Within PBE+D3(BJ), LuAgPF (R3m) (at 8 GPa) is found to have a volumetric strain of -7.019 %. Within PBEsol, V₂Ir₃Cu₃ (P-4m2) (at 10 GPa) is found to have a volumetric strain of -3.657 %. Within PBEsol, TaVO₅ (I4mm) (at 6 GPa) is found to have a volumetric strain of -3.926 %. Pb6SnS7 (R-3m) (at 4.5 GPa) was studied in PBE, where its volumetric strain equals -7.049 %. Within PBE, SnAl2HfO6 (P4/mmm) (at 6 GPa) is found to have a volumetric strain of -2.866 %. Within PBEsol, RhCuAl₄ (P4/mmm) (at 3 GPa) is found to have a volumetric strain of -2.574 %. TiRuIrAl (P4mm) (at 6 GPa) was studied in PBEsol, where its volumetric strain equals -2.350 %. PbSnSSe (R3m) (at 3 GPa) was studied in PBEsol, where its volumetric strain equals -4.626 %. Within PBE, hexagonal Ni₂In (P6₃/mmc) (at 4 GPa) is found to have a volumetric strain of -2.675 %. Sn₂GeSi (P3m1) (at 4.5 GPa) was studied in PBE, where its volumetric strain equals -7.221 %. Ti₆GaSb (P-6m2) (at 10 GPa) was studied in r2SCAN, where its volumetric strain equals -6.550 %. Within PBEsol, Cu₄TiS₄ (I-42m) (at 5 GPa) is found to have a volumetric strain of -4.689 %. Within PBE, ScAgO₃ (P6₃cm) (at 2 GPa) is found to have a volumetric strain of -1.321 %. Within PBE+D3(BJ), TiCl2 (P-3m1) (at 1 GPa) is found to have a volumetric strain of -3.003 %. Within r2SCAN, Nd2CuO4-type La₂PdO₄ (at 2 GPa) is found to have a volumetric strain of -1.435 %. Ce₂RuAlO₆ (P4/mmm) (at 5 GPa) was studied in PBEsol, where its volumetric strain equals -2.188 %.